DFT results

r2SCAN predicts that an In atom (bonded to 6 O at 2.10 to 2.32 Å) (the lower in coupling of 2 such) in amorphous indium gallium zinc oxide with an atomic ratio of In:Ga:Zn = 10:1:1 (quenched sample no. 2, free of defects) (remark: such values missed their lab check, which had only other elements; a learned potential made the glass) has a quadrupole coupling C_Q of ¹¹⁵In of -162 MHz and a field-gradient asymmetry η of 0.57. ωB97M-V/SMD//B3LYP-D4 with no outer waters gives the uncharged aqueous species [Co(C4H4O4)(H2O)5] (octahedral, quartet, ligand bound by 1 carboxyl O; ligand, in any protonation state: succinate) a Wiberg bond order from Co to the ligand's carboxyl O of 0.20, a lowest Wiberg bond order from Co to water of 0.15 and a highest Wiberg bond order from Co to water of 0.17. r2SCAN+rVV10 gives an inhibitor layer of benzoic acid (bound by PhCOOH → C7H5O2* + ½ H2) on pristine Cu(111) (1.48 nm² supercell, coverage of 0.7 molecules/nm²) a fraction of the surface covered by the molecules' van der Waals spheres of 0.13, a diameter of the widest opening of 9.9 Å and a mean height of the molecules' top atoms above the surface of 8.0 Å. rev-vdW-DF2//r2SCAN+rVV10 predicts that the etch step (*Ge)2SiF2 + F2(g) → (*Ge)SiF3 + *GeF (F2 breaking the Si-Ge back bond; once the site has reacted with 1 F2; Ge in place of three of the site's Si neighbours) on Si(100)-(2×1):F with one F on each dimer atom (1.18 nm² supercell) (remark: not checked against measurements) has a reaction energy (from the separated reactants to the product, at the best site found) of -6.81 eV. r2SCAN+rVV10 predicts that wurtzite Zn0.67Mg0.33O:Sn with 4.17% cation-site substitution and 4.17% of cation sites vacant for charge compensation (σ = 0, monodomain, single SQS configuration, Zn28Mg16Sn2O48) (remark: not checked against measurements) has a piezoelectric constant e31 of -0.48 C/m², a piezoelectric constant e15 of -0.38 C/m² and a piezoelectric constant e31,f of a clamped film of -2.33 C/m². vdW-DF2 gives adsorbed HfF4 on the NH-terminated TiN(111) surface, with NH groups occupying all of the next N positions (undissociated, 1.08 molecules/nm²) (remark: an idealized termination) a shortest bond from adsorbate Hf to surface N of 2.41 Å. HSE06 predicts that a vacancy of Ca in CaF2 [Fm-3m] (in its lowest form at each charge) (remark: an unsure charge correction; not checked against measurements) has a relaxation volume (charge -2, Fermi level at the valence band top) of 18.7 Å³ and a relaxation volume (charge -2, Fermi level at the conduction band bottom) of -5.7 Å³. ωB97M-V//ωB97X-D3(BJ) gives the gas-phase reaction MoOCl3 + HI → MoOCl2I + HCl a Eckart tunneling factor at the highest transition state (100 °C) of 1.2, a Eckart tunneling factor at the highest transition state (200 °C) of 1.1, a Eckart tunneling factor at the highest transition state (300 °C) of 1.1 and a Eckart tunneling factor at the highest transition state (400 °C) of 1.1. ωB97M-V/SMD//B3LYP-D4 predicts that HF attack on a SiF3-OSiF3 cluster representing SiO2 with Si–O bond rupture in aqueous medium (3 extra explicit H2O, [etchant] = 1 M, associative pathway) (remark: this method missed its lab check; the change with temperature is unreliable) has a Gibbs energy barrier at 80 °C (largest rise from the reactants or any minimum reached first) of 32.9 kJ/mol and a log10 of the Eyring rate per bond in s⁻¹ (80 °C, 1 mol/L of etchant) of 8.0. optB88-vdW//rev-vdW-DF2 predicts that the reaction CH3CNCH3* → CH3NCCH2* + H* on Al-terminated RuAl(100) (remark: not checked against measurements) has a reaction energy (each species adsorbed separately) of 0.14 eV. LAK + Landauer transport predicts that O in the Σ = 5 (210) symmetric tilt boundary of fcc Ir, tilt axis [001] (interstitial impurity, 1.21 impurity atoms per nm²) (remark: the same calculation in r2SCAN missed its lab check on pure metals' clean boundaries; may not be converged) has a specific resistance added to the clean boundary's of 0.078 fΩ m², a specific resistance of 0.565 fΩ m², a mean electron reflection probability of 53.3 % and a Landauer conductance per area of 0.9433 ×10¹⁵ S/m². ωB97M-V/C-PCM//B3LYP-D4 gives the aqueous cleavage of the B-O bond of B(OH)2-OPO(OH)2 (a cluster model of borophosphosilicate glass) by OH⁻ (3 extra explicit H2O, [etchant] = 1 M, associative pathway) (remark: this method missed its lab check; in ωB97M-V/SMD it lies below a neighboring minimum, so is no barrier from that side) a Gibbs energy of the second transition state relative to the separated reactants (H transfer, 25 °C) of -79.9 kJ/mol. PBEsol ΔSCF on r2SCAN+rVV10 geometries predicts that a C atom (in C6H17N3Sn; bonded to 2 H and N) of the adsorbed product of the step O-Sn(NMe2)3* + H → O-Sn(NMe2)2(NMeCH2)* + H2 (earlier: Sn(NMe2)4 binds at O-H and loses NMe2 as HNMe2) on α-cristobalite SiO2(101) surface with 4.9 single silanol groups per nm² (adsorption density 0.61 nm⁻²) (remark: its lab check passed, but had no case like this; the product may have lower forms; about the mean of a spin-split line) has a core-level C 1s binding energy (from the vacuum level of the adsorbate-free surface, calibrated to one measured line) of 290.39 eV. r2SCAN-D4/SMD//B3LYP-D4 gives H3PO4 attack on a Ga(OH)2(H2O)-AsH2 cluster representing GaAs with Ga–As bond rupture in aqueous medium (1 further explicit water, etchant at 1 mol/L, a path on which the metal first binds the new group) (remark: this method missed its lab check; includes the metal's uptake of water; the metal may hold too few waters) a Gibbs energy of the first transition state relative to the separated reactants (Ga-O forms, 25 °C) of 5.2 kJ/mol, a Gibbs energy of the first intermediate relative to the separated reactants (with the bond whole and a new group other than water on the metal, 25 °C) of -45.3 kJ/mol, a Gibbs energy of the second transition state relative to the separated reactants (2 H transfers, 25 °C) of 7.4 kJ/mol, a Gibbs energy of the second intermediate relative to the separated reactants (with the bond whole and a new group other than water on the metal, 25 °C) of -10.7 kJ/mol and a Gibbs energy of the product complex relative to the separated reactants (25 °C) of -31.8 kJ/mol. B2GP-PLYP-D3(BJ)//ωB97X-D3(BJ) gives the gas-phase ion-pair formation e⁻ + PEt3 → PEt2⁻ + C2H5⁺ + e⁻ (remark: not checked against measurements) a thermochemical threshold energy at 0 K of 10.32 eV. LC-ωPBE-D3(BJ)/SMD//B3LYP-D4 predicts that the H2F3⁻-induced splitting of the Si–N bond of the water-solvated silicon nitride cluster SiF3-N(SiH3)2 (3 extra explicit H2O, [etchant] = 1 M, associative pathway) (remark: this method missed its lab check; ωB97M-V's Si-N barriers are far below those from measured etch rates) has a Gibbs energy barrier at 25 °C (largest rise from the reactants or any minimum reached first) of 36.6 kJ/mol and a log10 of the Eyring rate per bond in s⁻¹ (25 °C, 1 mol/L of etchant) of 6.4. scalar-relativistic r2SCAN gives an isolated pair of neutral Mg and Sn atoms (lowest electronic state found) a highest occupied orbital energy (1.8 Å apart) of -4.92 eV, a highest occupied orbital energy (2 Å apart) of -5.03 eV, a highest occupied orbital energy (2.2 Å apart) of -4.75 eV and a highest occupied orbital energy (2.4 Å apart) of -4.53 eV. PBEsol predicts that a 2-atom Ni cluster on bare Ge(100), with buckled dimers (p(2×2)) (lowest form found, including any reaction with the surface) (remark: the same calculation in r2SCAN+rVV10 missed its lab check; an atom lies within the surface; it reacts with the surface, and a lower structure may well be missing) has a binding energy per atom against isolated adatoms (positive if bound) of 0.48 eV, an energy per atom relative to the bulk metal of 0.17 eV and a binding energy per atom against free atoms (positive if bound) of 5.29 eV. rev-vdW-DF2 predicts that CHNH2 adsorbed on Si-terminated hexagonal MoSi2(10-11) has a shortest bond from adsorbate C to surface Si of 1.89 Å, a shortest bond from adsorbate C to surface Mo of 2.27 Å, a shortest bond from adsorbate N to surface Si of 1.92 Å, a C-H bond length within the adsorbate of 1.10 Å, a C-N bond length within the adsorbate of 1.51 Å and a N-H bond length within the adsorbate of 1.03 Å. LAK on r2SCAN geometries gives an O atom (neighbours Zn at 1.91 Å (which has 3 O), Zn at 2.01 Å (3 O), In at 2.18 Å (5 O), In at 2.26 Å (5 O); 2.08 Å from the defect) at an O vacancy holding one H (charge -1; as H on metal; the missing O was bonded to 1 In and 3 Zn; nearest metals Zn at 1.8 Å, Zn at 2.2 Å, In at 2.3 Å, Zn at 2.5 Å and Zn at 3.1 Å) in amorphous In-Zn oxide (In:Zn = 1:5) (remark: such values missed their lab check; a learned potential made the glass; it may ionize in a larger cell; metals trap two of the electrons, and in HSE06 such forms are almost never as stable as charge +1) a quadrupole coupling C_Q of ¹⁷O of 2.27 MHz and a field-gradient asymmetry η of 0.41. r2SCAN on r2SCAN+rVV10 geometries predicts that the reaction B-O + NH3 → B-NH2 + H-O of one molecule with one B-O bond in borophosphosilicate glass with three B and two P to 14 Si (modelled as Si28B6P4O75) (at one 1.35 Å bond picked as typical, with the attacked B bonded to 3 O, and the leaving O to 1 B and 1 Si at an angle of 149° to the bond) (remark: barely checked against measurements; the glass is a bond-switching model; probably about 0.2 eV too low, to judge by coupled cluster on molecules) has a transition-state energy (relative to the free gas and the empty glass) of 1.23 eV. LAK on r2SCAN geometries gives an O atom (of a hydroxyl; neighbours In at 2.14 Å (which has 6 O), In at 2.17 Å (5 O); H at 0.967 Å; 0.97 Å from the defect) at interstitial H (charge +1; as a hydroxyl; nearest metals In at 2.6 Å, In at 2.7 Å, Ga at 3.0 Å, Ga at 3.1 Å and Zn at 3.1 Å) in amorphous InGaZnO4 of low density (5.24 g/cm³) (remark: such values missed their lab check; a learned potential made the glass) a quadrupole coupling C_Q of ¹⁷O of -7.34 MHz and a field-gradient asymmetry η of 0.15. transition-state theory with Eckart tunneling on PW6B95-D3(BJ)//ωB97X-D3(BJ) gives the gas-phase reaction Ru(C2H5)Cp(CO) + C6H5OH → RuH(OC6H5)(C2H5)Cp(CO) (second reactant: a molecular model of a phenolic hydroxyl; surface modeled: an oxidised carbon mask, or a resist) (remark: not checked against measurements) a log10 of the rate constant in cm³ molecule⁻¹ s⁻¹ (100 °C, high-pressure limit) of -28.1, a log10 of the rate constant in cm³ molecule⁻¹ s⁻¹ (200 °C, high-pressure limit) of -25.6, a log10 of the rate constant in cm³ molecule⁻¹ s⁻¹ (300 °C, high-pressure limit) of -23.9 and a log10 of the rate constant in cm³ molecule⁻¹ s⁻¹ (400 °C, high-pressure limit) of -22.7. PBE0-D3(BJ)/SMD//B3LYP-D4 predicts that the aqueous cleavage of the In-O bond of In(OH)2(H2O)-OIn(OH)2(H2O) (a cluster model of In2O3) by two HF (3 further explicit waters, etchant at 1 mol/L, its parts already together, a path on which the metal first binds the new group) (remark: this method missed its lab check; the metal has fewer neighbors than in many solids, so may react far more easily than its film; the metal may hold too few waters; ωB97M-V's barriers on metals are below measured ones; forms with a further bridge, which can be much lower, were left out) has a Gibbs energy barrier at 25 °C (largest rise from the reactants or any minimum reached first) of 33.4 kJ/mol and a log10 of the Eyring rate per bond in s⁻¹ (25 °C, 1 mol/L of preassociated etchant) of 6.9. rev-vdW-DF2 predicts that Mo(PF3)3 on the Si-terminated (110) surface of Mo3Si has a net Bader charge on the adsorbate of -0.32 e, a work function change on adsorption (one adsorbate per 2.03 nm²) of 0.41 eV and a highest harmonic wavenumber of the adsorbate of 852 cm-1. HSE06 on r2SCAN geometries predicts that an O atom (bonded to 2 In, 1 Ga and 1 Zn at 1.89 to 2.28 Å) in amorphous In-Ga-Zn oxide (In:Ga:Zn = 2:1:1) (defect-free, quenched sample 2) (remark: such values missed their lab check; a learned potential made the glass) has a quadrupole coupling C_Q of ¹⁷O of -2.11 MHz. PBE0-D3(BJ)//ωB97X-D3(BJ) predicts that the fragmentation of an isolated SiH(OH)2 molecule into SiH(OH)⁻ and OH upon electron attachment (remark: not checked against measurements) has a thermochemical threshold energy at 0 K of 3.53 eV. r2SCAN+rVV10 predicts that polar o-phase ZrO2 with Ce on 12.5% of cation sites, the dopants occupying neighbouring cation planes one after another, perpendicular to the Pca2_1 c axis (at zero stress, Zr28Ce4O64 supercell without domain walls, tensor axes: 1 long axis, 3 along P (P = 0 in fluorite)) has a clamped-ion piezoelectric constant e33 of 0.65 C/m², an internal-strain part of the piezoelectric constant e33 of -2.51 C/m² and a clamped-ion elastic constant C33 of 414 GPa. PBE0-D4//rev-vdW-DF2 predicts that the sublimation 1/2 Cu2(C10H21N2O)2(s) → CuC10H21N2O(g) (C10H21N2O has SMILES CC(C)N=C([N-]C(C)C)OC(C)C) (molecular crystal in P21/c with Z = 4 in the primitive cell, ordered approximant of a disordered structure) (remark: the same calculation in rev-vdW-DF2 missed its lab check on differences between like compounds) has a static sublimation energy (no vibrations) of 286.6 kJ/mol and a sublimation enthalpy at 298 K (estimated as the static energy minus 2RT) of 281.6 kJ/mol. HSE06 + Boltzmann transport with a constant relaxation time gives CaBe2Ge2-type LaIr2Si2 (after r2SCAN structural relaxation) (remark: the same calculation in r2SCAN missed its lab check on Hall coefficients for a constant mean free path; so anisotropic that a polycrystal's value can lie far from the mean) an ordinary weak-field Hall coefficient at 295 K (negative if electron-like) (field along a) of 6.38 ×10⁻¹⁰ m³/C, an ordinary weak-field Hall coefficient at 295 K (negative if electron-like) (field along c) of -0.093 ×10⁻¹⁰ m³/C and an ordinary weak-field Hall coefficient at 295 K (negative if electron-like) (averaged over directions) of 4.22 ×10⁻¹⁰ m³/C. rev-vdW-DF2 predicts that atomic Cl adlayer on Si/Ti-terminated Ti5Si3(0001) (supercell area of 1.44 nm²) (remark: not checked against measurements; the program warned about an electronic state) has a mean formation energy per adsorbate (0.7 per nm², against Cl2(g)) of -3.69 eV, a mean formation energy per adsorbate (2.8 per nm², against Cl2(g)) of -3.30 eV and a mean formation energy per adsorbate (11.1 per nm², against Cl2(g)) of -1.99 eV. HSE06 gives interstitial Pt in h-BN [P63/mmc] (with the pure elements as reservoirs) (remark: a lower state may be missing; a hybrid suits this metal reservoir poorly; not checked against measurements) a formation energy with Fermi level in mid gap of 3.97 eV, a most stable charge with Fermi level in mid gap of 0.00 e, a formation energy with Fermi level at valence band top (charge +2) of 2.44 eV, a formation energy with Fermi level at valence band top (charge +1) of 2.67 eV, a formation energy with Fermi level at valence band top (charge 0) of 3.97 eV and a formation energy with Fermi level at valence band top (charge -2) of 12.91 eV.